Compound  Symmetry  Case  Functional  Remark  Result
gas-phase abstraction reaction of MoO$_{2}$Cl$_{2}$ with GeH$_{3}$ to give MoO$_{2}$Cl and GeH$_{3}$Cl  -  -  ωB97M-V//ωB97X-D3(BJ)  this method missed its lab check on activation energies; the saddle lies below the separated products; part of the path wasn't followed, so the barrier may be higher  transition-state enthalpy at 298 K (relative to the separated reactants, doublet path) -14.6 kJ/mol
amorphous gallium-zinc oxide (1:5 Ga:Zn)  -  Zn atom (with a share of the trapped electrons; neighbours O at 1.99, 2.01 and 2.09 Å; nearest metal Ga at 2.40 Å; 1.73 Å from the defect) at an O vacancy (charge 0; the missing O was bonded to 1 Ga and 3 Zn; nearest metals Ga at 1.4 Å, Zn at 1.7 Å, Zn at 2.0 Å, Zn at 2.3 Å and Zn at 3.4 Å)  LAK on r2SCAN geometries  such values missed their lab check; a learned potential made the glass; the sign means little, as η is near 1  nuclear quadrupole coupling constant C_Q of ⁶⁷Zn -16.0 MHz; η$_{Q}$ 0.91
ferroelectric LiTaO3  R3c  Fe on Li's site  hybrid DFT (HSE06)  a further charge may be stable; this method missed its lab check  most positive stable charge state 4 e; q$_{min}$ (lowest stable charge state) 0.00 e
metallic silver (Ag)  #225  sodium impurity atoms dissolved  RPBE on r2SCAN geometries  the same calculation in r2SCAN missed its lab check on differences between solutes  equilibrium activation energy for diffusion by the vacancy mechanism, relative to its most stable site 1.06 eV